{"formula": "CsYF4", "sg": "R-3m, #166", "xc": "PET-MAD-S 1.6+D3(BJ) (machine-learned potential)", "lowest ω_opt(Γ) (< 0 if imaginary) [1/cm]": 63.23}
{"formula": "ZrP2S6", "sg": "Fdd2, #43", "xc": "PET-MAD-S 1.6 (machine-learned potential)", "lowest ω_opt(Γ) (< 0 if imaginary) [1/cm]": 34.77}
{"formula": "Al8Te3Se2S3", "sg": "P4mm, #99", "xc": "SevenNet-0 (machine-learned potential)", "remark": "doubtful: it relaxed to a cell whose proportions differ from the given one's by over 8%", "lowest ω_opt(Γ) (< 0 if imaginary) [1/cm]": -32.64}
{"formula": "Sn2SSe", "sg": "P4/mmm, #123", "xc": "WC", "lowest ω_opt(Γ) (< 0 if imaginary) [1/cm]": -55.67}